Simulation summary

With r²SCAN, we obtain for Hf₃RhC [Cmcm] a reflectance (450 nm) of 47 %, a reflectance (550 nm) of 51 %, a reflectance (633 nm) of 54 % and a reflectance (650 nm) of 54 %.
Calculations on HfCo4In [F-43m] with r²SCAN yield a computed band gap of 0.0 eV.